HSE06 predicts that a Si dangling bond (backed by three Si, a centre of the Pb family) near the interface of SiO2/Si(111) (model 2) (EF at VBM(Si), relative to H2 molecules, site 1.6 Å into Si from interface 1) (remark: one site in one model; not checked against measurements) has a formation energy from the H-passivated site (charge +1) of 1.14 eV, a formation energy from the H-passivated site (charge 0) of 1.21 eV and a formation energy from the H-passivated site (charge -1) of 2.14 eV.
rev-vdW-DF2 predicts that CH on N's site in free-standing monolayer h-BN (remark: not checked against measurements) has a formation energy when neutral (from graphite, H2 gas and N2 gas) of 2.75 eV.
DD-r²SCAN predicts that an O_i center in cubic magnesium monoxide (MgO) [Fm-3m] (most favourable atomic arrangement for each defect charge) (remark: not checked against measurements) has a relaxation volume (charge -2, Fermi level at the valence band top) of 28.0 Å³, a relaxation volume (charge -2, Fermi level at the conduction band bottom) of 7.2 Å³, a slope of the formation energy with tensile biaxial strain in the (001) plane (charge -2, Fermi level at the valence band top) of -442 meV/% and a slope of the formation energy with tensile strain under uniaxial stress along [110] (charge -2, Fermi level at the valence band top) of -207 meV/%.
rev-vdW-DF2 gives NO adsorbed on Mo(110) (1.12 nm² surface supercell) (remark: lies above a mixture of thinner and denser layers in rev-vdW-DF2) a work function (16.0 per nm²) of 6.75 eV and a mean Bader charge per adsorbate (16.0 per nm²) of -0.52 e.
rev-vdW-DF2 gives AlMe2(OiPr) adsorbed on bare Ru(0001) (coverage 0.99 per nm², reacted: split into AlC4H10O (on Ru) and CH3 (on Ru), 1 Al-C bond opened) (remark: the same calculation in r2SCAN+rVV10 missed its lab check; counts from the monomer, though the vapour can be largely dimers; other products may be lower) a reactive adsorption energy from the gas (negative if exothermic) of -2.75 eV.
transition-state theory on HSE06-D3(BJ)//r²SCAN+rVV10 gives the reaction [C6H6N]* + MoCl5 → Cl* + [C6H6N]MoCl4 at a full inhibitor layer of aniline (bound by aniline + OH* → C6H6N* + H2O; 4.2 per nm²) on non-crystalline HfO2 with 6.7 surface OH groups per square nanometer (10 Pa gas pressure, 1.19 nm² cell) (remark: not checked against measurements; from a constrained structure, not a true saddle; one patch of a glass that a learned potential made; the adsorbed precursor is ionized, so this holds only at about one per cell; with estimated vibrations) a Arrhenius activation energy of the reaction from the adsorbed state (400 °C) of 0.72 eV and a log10 of the rate constant of the reaction from the adsorbed state in s⁻¹ (400 °C) of 5.6.
r2SCAN gives interstitial O in the coincidence interface between Ta-terminated WC-type TaN(0001) and Si-terminated NiSi2(111) (interfacial solute density of one atom per 0.88 nm², 7:12 surface cells in coincidence at 10.9°, TaN side strained by -1% and -1%) (remark: not checked against measurements; an idealized interface, with no sites tried inside the TaN) a segregation energy from an interstitial site in bulk NiSi2 (negative if bound) (most stable site) of -1.94 eV.
r²SCAN+rVV10 gives w-AlN with 41.7% Sc on the cation sublattice, ordered as complete columns parallel to c (fully relaxed Al28Sc20N48 supercell) a longitudinal sound speed along c at open circuit of 8.56 km/s.
rev-vdW-DF2 gives decomposition of adsorbed CCCCC to adsorbed CCCC and adsorbed atomic carbon on Si-terminated TaSi2(10-12) (remark: not checked against measurements; the surface itself rearranges) a reaction energy (each species adsorbed separately) of -0.37 eV.
LAK gives interstitial H in a stack of amorphous Al2O3 between Ru(0001) electrodes (1.1 Å from the electrode's outer plane at interface 1, 10.5×10¹³ per cm²) (remark: one site in one model; only its sign was checked against measurements) a shift of the electron barrier (positive if the effective work function rises) of 0.01 eV.
LAK on r²SCAN geometries predicts that a Zn atom (bonded to 4 O; 3.37 Å from the defect) at interstitial H (charge -1; as H on metal; nearest metals Zn at 1.7 Å, Zn at 1.7 Å, Zn at 2.6 Å, Ga at 2.6 Å and Zn at 3.4 Å) in amorphous Ga-Zn oxide (Ga:Zn = 1:2) (remark: such values missed their lab check; a learned potential made the glass; usually not the lowest form at this charge) has a quadrupole coupling C_Q of ⁶⁷Zn of 27.0 MHz.
r²SCAN+rVV10 predicts that monoclinic (P21/c) HfO2 with La on 12.5% of the cation sites and compensating vacancies on 3.12% of the O sites (stress-free, one quasi-random Hf28La4O62 cell) has an effective coordination number of La of 6.6, a mean bond length of La of 2.392 Å, an effective coordination number of Hf of 6.5, a mean bond length of Hf of 2.123 Å, an effective coordination number of O of 3.3 and a mean bond length of O of 2.137 Å.
rev-vdW-DF2 gives cleavage of oxygen from surface-bound CH3CCC(CH3)O, with CH3CCCCH3 and O both staying adsorbed, on RuAl(100) terminated by aluminum (remark: this method missed its lab check) an activation barrier from the adsorbed reactant of 0.96 eV and an energy of the transition state relative to the gas-phase reactant of -1.98 eV.
ωB97M(2)//PBE0-D3(BJ) gives the gas-phase reaction HCOOH → CO2 + H2 (remark: not checked against measurements) a reaction enthalpy at 298 K of -16.4 kJ/mol.
r²SCAN+rVV10 predicts that polar o-Hf0.5Zr0.5O2 with 6.25% of the cations replaced by Gd and 1.56% of the O sites left vacant as compensation ((111) layer under equibiaxial strain of 0%, one Hf15Zr15Gd2O63 special quasi-random cell, domain-wall-free polarization reversal through the tetragonal phase) has a mean travel of the anions relative to the cations of 0.537 Å and an effective charge of an anion over its travel of -1.96 e.
PBE0-D3(BJ)//ωB97X-D3(BJ) gives the gas-phase dissociative ionization e⁻ + InMe2(NMe2) → InMe2 + NMe2⁺ + 2 e⁻ (remark: not checked against measurements; a ground state's spin is unsure; the ion is taken intact, though it has a lower isomer) a thermochemical threshold energy at 0 K of 11.22 eV.
transition-state theory on optB88-vdW//r²SCAN+rVV10 predicts that the reaction Mo(cht)(CO)3 → C10H7MoO3* + H* (by C-H scission, on the surface's metal atoms; Mo(cht)(CO)3 = tricarbonyl(cycloheptatriene)molybdenum) at a full inhibitor layer of butylphosphonic acid (bound by BuPO3H2 → PC4H10O3* + ½ H2; 5.6 per nm²), less one molecule per cell, on bare TiN(100) (1.78 nm² cell, gas at 10 Pa) (remark: not checked against measurements; from a constrained structure, not a true saddle; its electronic state is in doubt; the final products' energy is unknown; with estimated vibrations) has a log10 of the net rate per site in s⁻¹, ignoring competing reactions (150 °C) of -47.2, a log10 of the net rate per site in s⁻¹, ignoring competing reactions (250 °C) of -38.8 and a log10 of the net rate per site in s⁻¹, ignoring competing reactions (350 °C) of -33.1.
rev-vdW-DF2//r²SCAN+rVV10 predicts that the reaction Mo(PhEt)2 → C16H19Mo* + H* (by C-H scission; Mo(PhEt)2 = bis(ethylbenzene)molybdenum) at a full inhibitor layer of butylphosphonic acid (bound by BuPO3H2 → PC4H10O3* + ½ H2; 5.4 per nm²) on clean tungsten (110) surface (1.48 nm² surface unit cell) (remark: not checked against measurements; from a constrained structure, not a true saddle) has a transition-state energy (relative to the separated reactants) of 6.90 eV, an activation barrier (from the adsorbed state) of 7.47 eV and a shift of the transition-state energy by the inhibitor (inhibited less uninhibited surface, each at its best site) of 10.14 eV.
PBE0-D3(BJ) gives the gas-phase reaction InEt3 → InHEt2 + C2H4 a magnitude of the transition state's imaginary frequency of 845 cm-1, a C-H distance in the transition state (breaking bond) of 1.692 Å, a In-C distance in the transition state (breaking bond) of 2.403 Å and a In-H distance in the transition state (forming bond) of 1.880 Å.
PBE0-D3(BJ)//ωB97X-D3(BJ) predicts that the O⁻ + CoI⁺ ion-pair channel of gas-phase CoOI under electron impact (remark: not checked against measurements; an electronic state is unsure) has a thermochemical threshold energy at 0 K of 10.80 eV.
DD-RSH-CAM + a hydrogenic model with r²SCAN's band mass gives interstitial Na in zinc-blende GaP [F-43m] (remark: a lower state may be missing; this method missed its lab check) a transition level above valence band (+1/0) of 2.28 eV and a transition level below conduction band (+1/0) of 0.03 eV.
B2GP-PLYP-D3(BJ)//ωB97X-D3(BJ) gives gaseous Zr(NMe2) (name: (dimethylamido)zirconium) (remark: a ground state's spin is unsure) an electronic energy of the quartet relative to the doublet of 0.33 eV.
LAK on r²SCAN geometries predicts that a Ga atom (bonded to 4 O; 3.58 Å from the defect) at an O vacancy holding one H (charge -1; as H on metal; the missing O was bonded to 2 In and 1 Ga; nearest metals In at 1.4 Å, In at 1.8 Å, Ga at 2.3 Å, Zn at 3.4 Å and Zn at 3.4 Å) in amorphous 1:3:2 indium-gallium-zinc oxide (remark: such values missed their lab check; a learned potential made the glass; metals trap two of the electrons, and in HSE06 such forms are almost never as stable as charge +1; the sign means little, as η is near 1) has a quadrupole coupling C_Q of ⁷¹Ga of 14.0 MHz.
r²SCAN-D4//ωB97X-D3(BJ) gives the gas-phase dissociative ionization e⁻ + NEt3 → NEt2⁺ (rearranged) + C2H5 + 2 e⁻ (parent molecule: triethylamine) a thermochemical threshold energy at 0 K of 7.97 eV.